Calculated properties

We ran HISS on one added water molecule (whole or as two hydroxyls) in amorphous InGaZnO4 (Fermi level at the conduction band minimum, against water vapour) (remark: a learned potential made the glass; not checked against measurements, and a related check on crystals missed; without dispersion) and found that its standard deviation over sites beside voids of the formation energy (charge 0, as two hydroxyls) is 0.38 eV and its standard deviation over sites beside voids of the formation energy (charge 0, as a whole molecule) is 0.25 eV. When an interstitial N2 molecule in amorphous In-Ga-Zn oxide (In:Ga:Zn = 5:1:3) (Fermi level at the conduction band minimum, against N2 gas) is calculated with DFT-HSE06 (remark: a learned potential made the glass; not checked against measurements; without dispersion), the standard deviation σ of ΔE_f(q = 0) over sites adjoining voids is 0.56 eV. When interstitial molecular N2 in amorphous indium gallium oxide (In:Ga = 3:1) (E_F at the CBM, relative to N2 gas) is calculated with DD-PBE0 (remark: a learned potential made the glass; not checked against measurements; without dispersion), the standard deviation σ of ΔE_f(q = 0) over sites adjoining voids is 0.24 eV. When an interstitial H2 molecule in amorphous In-Ga oxide (In:Ga = 2:1) (Fermi level at the conduction band minimum, against H2 gas) is calculated with HISS (remark: a learned potential made the glass; not checked against measurements), the SD of ΔE_f over void-adjacent sites (q = 0, no H2 dissociation) is 0.15 eV. When molecular H2 trapped interstitially in an amorphous In/Ga/Zn oxide, In:Ga:Zn = 1:3:6 (E_F at the CBM, relative to H2 gas) is calculated with DFT-HSE06 (remark: a learned potential made the glass; not checked against measurements), the SD of ΔE_f over void-adjacent sites (q = 0, no H2 dissociation) is 0.11 eV. When interstitial molecular H2 in amorphous gallium zinc oxide (Ga:Zn = 1:5) (E_F at the CBM, relative to H2 gas) is calculated with DFT-HSE06 (remark: a learned potential made the glass; not checked against measurements), the SD of ΔE_f over void-adjacent sites (q = 0, no H2 dissociation) is 0.10 eV. When interstitial molecular H2 in amorphous indium gallium oxide (In:Ga = 1:5) (E_F at the CBM, relative to H2 gas) is calculated with DFT-HSE06 (remark: a learned potential made the glass; not checked against measurements), the SD of ΔE_f over void-adjacent sites (q = 0, no H2 dissociation) is 0.07 eV. We ran DFT-HSE06 on an interstitial O2 molecule in amorphous In-Ga-Zn oxide (In:Ga:Zn = 1:3:2) (Fermi level at the conduction band minimum, against O2 gas) (remark: a learned potential made the glass; not checked against measurements, and a related check on crystals missed; without dispersion) and found that its standard deviation σ of ΔE_f(q = 0) over sites adjoining voids is 0.30 eV, its standard deviation σ of ΔE_f(q = -1) over sites adjoining voids is 0.25 eV and its standard deviation σ of ΔE_f(q = -2) over sites adjoining voids is 0.38 eV. When a single water molecule incorporated molecularly or as two hydroxyl groups in amorphous indium gallium zinc oxide (In:Ga:Zn = 1:1:4) (Fermi level at the conduction band minimum, against water vapour) is calculated with DFT-HSE06 (remark: a learned potential made the glass; not checked against measurements, and a related check on crystals missed; without dispersion), the standard deviation over sites beside voids of the formation energy (charge 0, as two hydroxyls) is 0.20 eV and the standard deviation over sites beside voids of the formation energy (charge 0, as a whole molecule) is 0.62 eV. We ran HISS on an interstitial N2 molecule in amorphous In-Ga-Zn oxide (In:Ga:Zn = 3:1:2) (Fermi level at the conduction band minimum, against N2 gas) (remark: a learned potential made the glass; not checked against measurements; without dispersion) and found that its standard deviation σ of ΔE_f(q = 0) over sites adjoining voids is 0.71 eV. When an interstitial H2 molecule in amorphous In-Ga-Zn oxide (In:Ga:Zn = 1:2:1) (Fermi level at the conduction band minimum, against H2 gas) is calculated with DD-PBE0 (remark: a learned potential made the glass; not checked against measurements), the SD of ΔE_f over void-adjacent sites (q = 0, no H2 dissociation) is 0.09 eV. When a single water molecule incorporated molecularly or as two hydroxyl groups in amorphous indium gallium zinc oxide (In:Ga:Zn = 2:3:1) (Fermi level at the conduction band minimum, against water vapour) is calculated with HISS (remark: a learned potential made the glass; not checked against measurements, and a related check on crystals missed; without dispersion), the standard deviation over sites beside voids of the formation energy (charge 0, as two hydroxyls) is 0.50 eV and the standard deviation over sites beside voids of the formation energy (charge 0, as a whole molecule) is 0.20 eV. When molecular H2 trapped interstitially in an amorphous In/Ga/Zn oxide, In:Ga:Zn = 4:2:3 (E_F at the CBM, relative to H2 gas) is calculated with DD-PBE0 (remark: a learned potential made the glass; not checked against measurements), the SD of ΔE_f over void-adjacent sites (q = 0, no H2 dissociation) is 0.07 eV. We ran DFT-r2SCAN on an interstitial O2 molecule in amorphous In-Ga-Zn oxide (In:Ga:Zn = 10:1:1) (Fermi level at the conduction band minimum, against O2 gas) (remark: a learned potential made the glass; not checked against measurements, and a related check on crystals missed; without dispersion) and found that its standard deviation σ of ΔE_f(q = 0) over sites adjoining voids is 0.38 eV, its standard deviation σ of ΔE_f(q = -1) over sites adjoining voids is 0.21 eV and its standard deviation σ of ΔE_f(q = -2) over sites adjoining voids is 0.36 eV. We ran HSE06 (relaxed in HSE06) on molecular H2 trapped interstitially in an amorphous In/Ga/Zn oxide, In:Ga:Zn = 5:1:6 (E_F at the CBM, relative to H2 gas) (remark: a learned potential made the glass; not checked against measurements) and found that its SD of ΔE_f over void-adjacent sites (q = 0, no H2 dissociation) is 0.13 eV. When molecular H2 trapped interstitially in an amorphous In/Ga/Zn oxide, In:Ga:Zn = 4:1:1 (E_F at the CBM, relative to H2 gas) is calculated with HSE06 (relaxed in HSE06) (remark: a learned potential made the glass; not checked against measurements), the SD of ΔE_f over void-adjacent sites (q = 0, no H2 dissociation) is 0.16 eV. We ran HISS on an interstitial O2 molecule in amorphous In-Zn oxide (In:Zn = 1:5) (Fermi level at the conduction band minimum, against O2 gas) (remark: a learned potential made the glass; not checked against measurements, and a related check on crystals missed; without dispersion; the sites that gave a value needn't be typical) and found that its standard deviation σ of ΔE_f(q = 0) over sites adjoining voids is 0.45 eV. We ran HISS on an interstitial H2 molecule in amorphous In-Zn oxide (In:Zn = 2:1) (Fermi level at the conduction band minimum, against H2 gas) (remark: a learned potential made the glass; not checked against measurements) and found that its standard deviation over sites beside voids of the formation energy (charge 0, where H2 splits as it settles) is 0.20 eV and its SD of ΔE_f over void-adjacent sites (q = 0, no H2 dissociation) is 0.07 eV. We ran DFT-r2SCAN on one added water molecule (whole or as two hydroxyls) in amorphous In-Ga oxide (In:Ga = 1:1) (Fermi level at the conduction band minimum, against water vapour) (remark: a learned potential made the glass; not checked against measurements, and a related check on crystals missed; without dispersion) and found that its standard deviation over sites beside voids of the formation energy (charge 0, as two hydroxyls) is 0.21 eV and its standard deviation over sites beside voids of the formation energy (charge 0, as a whole molecule) is 0.29 eV. When interstitial molecular O2 in amorphous indium gallium oxide (In:Ga = 1:2) (E_F at the CBM, relative to O2 gas) is calculated with DFT-r2SCAN (remark: a learned potential made the glass; not checked against measurements, and a related check on crystals missed; without dispersion), the standard deviation σ of ΔE_f(q = 0) over sites adjoining voids is 0.30 eV, the standard deviation σ of ΔE_f(q = -1) over sites adjoining voids is 0.22 eV and the standard deviation σ of ΔE_f(q = -2) over sites adjoining voids is 0.29 eV. When molecular H2 trapped interstitially in an amorphous In/Ga/Zn oxide, In:Ga:Zn = 1:1:2 (E_F at the CBM, relative to H2 gas) is calculated with HISS (remark: a learned potential made the glass; not checked against measurements), the SD of ΔE_f over void-adjacent sites (q = 0, no H2 dissociation) is 0.14 eV. We ran DFT-HSE06 on molecular O2 trapped interstitially in an amorphous In/Ga/Zn oxide, In:Ga:Zn = 3:2:1 (E_F at the CBM, relative to O2 gas) (remark: a learned potential made the glass; not checked against measurements, and a related check on crystals missed; without dispersion) and found that its standard deviation σ of ΔE_f(q = 0) over sites adjoining voids is 0.39 eV, its standard deviation σ of ΔE_f(q = -1) over sites adjoining voids is 0.27 eV and its standard deviation σ of ΔE_f(q = -2) over sites adjoining voids is 0.29 eV. When molecular O2 trapped interstitially in an amorphous In/Ga/Zn oxide, In:Ga:Zn = 2:1:3 (E_F at the CBM, relative to O2 gas) is calculated with DD-PBE0 (remark: a learned potential made the glass; not checked against measurements, and a related check on crystals missed; without dispersion), the standard deviation σ of ΔE_f(q = 0) over sites adjoining voids is 0.58 eV, the standard deviation σ of ΔE_f(q = -1) over sites adjoining voids is 0.40 eV and the standard deviation σ of ΔE_f(q = -2) over sites adjoining voids is 0.31 eV. We ran HISS on interstitial molecular O2 in amorphous indium zinc oxide (In:Zn = 1:2) (E_F at the CBM, relative to O2 gas) (remark: a learned potential made the glass; not checked against measurements, and a related check on crystals missed; without dispersion) and found that its standard deviation σ of ΔE_f(q = 0) over sites adjoining voids is 0.29 eV, its standard deviation σ of ΔE_f(q = -1) over sites adjoining voids is 0.29 eV and its standard deviation σ of ΔE_f(q = -2) over sites adjoining voids is 0.24 eV.